* zinc telluride (ZnTe), (110) slab, 4.3 Å thick: PBEsol EA 3.0 eV [expt.: ZnTe (cubic, F-43m): electron affinity 3.53 eV (298 K)]
* Sb4Se3Te3 (space group P-1), (110) slab, 14.0 Å thick: HSE06 EA 4.4 eV
* ZrTiO4 (space group I-4m2), (100) surface, 7.8 Å film: PBEsol EA 3.8 eV
* CuSi2N3 (space group Cmc2_1), (110) slab, 14.2 Å thick: HSE06 EA 2.0 eV
* scandium indium aluminum nitride (Sc3InAlN5) (space group I4mm), (110) slab, 6.7 Å thick: MS2 EA 2.8 eV
* Ge4H, sheet: revPBE+D3(BJ) EA 4.2 eV
* indium gallium antimonide (InGa2Sb3) (space group I-4m2), (100) slab, 8.9 Å thick: PBEsol+D3(BJ) EA 3.9 eV
* In2SeS (space group P3m1), sheet, 3-layer-thick film: HSE06@PBE (remark: doubtful) EA 4.7 eV